Calculated properties

PBE predicts that a (110) slab of half-Heusler NiMnSb (F-43m) (4.2 Å thick film) has a N(E) within ~0.2 eV of EF of 0.655 states/eV per atom and a max. atomic spin moment ms of 3.697 Bohr magnetons.
PBE gives the (110) surface of B2 CoFe (Pm-3m) (12.1 Å film) a N(E) within ~0.2 eV of EF of 0.649 states/eV per atom, a spin polarisation near the Fermi level of -48.84 % and a max. atomic spin moment ms of 2.899 Bohr magnetons.
PBEsol gives a free-standing 2D crystal of YCI (C2/m) (1L) a N(E) within ~0.2 eV of EF of 0.276 states/eV per atom.
PBEsol gives the (001) surface of VW2Si6 (Immm) (9.5 Å film) a N(E) within ~0.2 eV of EF of 0.531 states/eV per atom.